Computed values

According to GW (G0W0 from r²SCAN), Te at the S position in 2H-zinc monosulfide (doped with 5.56% tellurium) has a calculated largest energy gap near the Fermi level of 3.141 eV and a calculated highest occupied to lowest unoccupied eigenvalue gap of 3.141 eV. As measured, undoped ZnS (2H, P63mc) has a band gap of 3.91 eV (2 K, gap at Gamma).